Calculated properties

* Ti2AgIn (P4mm): DFT-LDA DOS within ~0.2 eV of EF 1.003 states/eV per atom, mean Fermi velocity ⟨vF⟩ 2.573 10⁵ m/s
* rhombohedral CoFe (R3̄m, No. 166), (112̄0) surface plane, slab thickness = 3.8 Å: DFT (PBE) DOS within ~0.2 eV of EF 1.087 states/eV per atom, spin polarization around the Fermi energy -75.57 %, largest atomic spin magnetic moment 2.901 Bohr magnetons
* TiSi (Cmmm), (100) surface, 9.0 Å film: DFT-LDA DOS within ~0.2 eV of EF 0.774 states/eV per atom
* monoclinic Ga₂AsI (Cm, No. 8), free-standing 2D crystal, 2L: PBEsol+D3(BJ) DOS within ~0.2 eV of EF 0.138 states/eV per atom
* B1 zirconium(III) nitride, (110) surface plane, slab thickness = 8.0 Å: DFT-LDA DOS within ~0.2 eV of EF 0.525 states/eV per atom
* Heusler LiAg2Sn (Fm-3m): DFT (PBEsol) DOS within ~0.2 eV of EF 0.226 states/eV per atom, mean Fermi velocity ⟨vF⟩ 12.25 10⁵ m/s
* tetragonal MgTaN₂ (P4/mmm, No. 123): DFT-LDA DOS within ~0.2 eV of EF 0.178 states/eV per atom, mean Fermi velocity ⟨vF⟩ 9.392 10⁵ m/s
* tetragonal Hf₂TiCN₂ (I4/mmm, No. 139): DFT-LDA DOS within ~0.2 eV of EF 0.282 states/eV per atom
* dhcp Co (P63/mmc), (10-10) surface, 8.6 Å film: DFT (PBE) DOS within ~0.2 eV of EF 1.024 states/eV per atom, spin polarization around the Fermi energy -71.57 %, largest atomic spin magnetic moment 1.807 Bohr magnetons
* tetragonal SrCu₂Sb₂ (P4/nmm, No. 129), (100) surface plane, slab thickness = 9.1 Å: DFT (PBEsol) DOS within ~0.2 eV of EF 0.421 states/eV per atom
* trigonal SnSi₄C₃Ge₂ (P3m1, No. 156), (112̄0) surface plane, slab thickness = 5.2 Å: PBE+D3(BJ) DOS within ~0.2 eV of EF 0.286 states/eV per atom
* orthorhombic manganese monophosphide (Pnma, No. 62), (001) surface plane, slab thickness = 11.7 Å: DFT-LDA DOS within ~0.2 eV of EF 0.722 states/eV per atom, spin polarization around the Fermi energy -20.59 %, largest atomic spin magnetic moment 2.106 Bohr magnetons
* cubic AuPdZn₂ (Fm3̄m, No. 225), (110) surface plane, slab thickness = 8.8 Å: DFT-LDA (remark: doubtful) DOS within ~0.2 eV of EF 0.364 states/eV per atom
* Ti6CN5 (C2/m), (010) surface, 9.0 Å film: DFT (PBE) DOS within ~0.2 eV of EF 0.424 states/eV per atom
* hexagonal Co₃Ga (P6₃/mmc, No. 194), (0001) surface plane, slab thickness = 4.0 Å: WC DOS within ~0.2 eV of EF 1.229 states/eV per atom, spin polarization around the Fermi energy -69.88 %, largest atomic spin magnetic moment 1.581 Bohr magnetons
* SnGeSb2 (I-42d), (110) surface, 11.5 Å film: r2SCAN meta-GGA (remark: doubtful) DOS within ~0.2 eV of EF 0.439 states/eV per atom
* SnGe5 (P3m1): PBE+D3 DOS within ~0.2 eV of EF 0.065 states/eV per atom
* AuIn₂, (111)-oriented slab, approximately 11 Å thick, with Si on the outermost In sites: DFT (PBEsol) DOS within ~0.2 eV of EF 0.330 states/eV per atom
* tetragonal CoNi₂Si₆ (I4/mmm, No. 139), (100) surface plane, slab thickness = 3.8 Å: DFT (PBEsol) DOS within ~0.2 eV of EF 0.502 states/eV per atom
* rhombohedral CoPd (R3̄m, No. 166), (112̄0) surface plane, slab thickness = 9.4 Å: DFT (PBE) DOS within ~0.2 eV of EF 1.256 states/eV per atom, spin polarization around the Fermi energy -75.90 %, largest atomic spin magnetic moment 2.084 Bohr magnetons
* rhombohedral ScSbSTe₂ (R3m, No. 160), free-standing 2D crystal, 2L: DFT-LDA (remark: doubtful) DOS within ~0.2 eV of EF 0.246 states/eV per atom
* cubic HfRh₃ (Pm3̄m, No. 221), (111) surface plane, slab thickness = 4.5 Å: AM05 DOS within ~0.2 eV of EF 1.225 states/eV per atom
* cubic AuAgIn (F4̄3m, No. 216), (110) surface plane, slab thickness = 11.3 Å: PBE+D4 DOS within ~0.2 eV of EF 0.395 states/eV per atom
* tetragonal CoNiSi₄ (P4/mmm, No. 123), (101) surface plane, slab thickness = 6.2 Å: DFT (PBEsol) (remark: doubtful) DOS within ~0.2 eV of EF 0.234 states/eV per atom